Calculated properties

formula; system; method; remark; initial-state O 1s binding-energy shift (relative to its element's mean in the defect-free film) [eV]; initial-state O 1s binding-energy shift (relative to the same atom without the defect) [eV]
amorphous InGaZnO4 of low density (5.24 g/cm³); "O atom (bonded to 1 In, 1 Ga and 1 Zn; 3.37 Å from the defect) at an O vacancy (charge 0; the missing O was bonded to 1 In and 3 Zn; nearest metals Zn at 1.8 Å, In at 1.9 Å, Zn at 2.3 Å and Zn at 2.7 Å)"; DFT (r2SCAN); "not checked against measurements; a learned potential made the glass; with the core hole its sign may differ"; -0.67; -0.06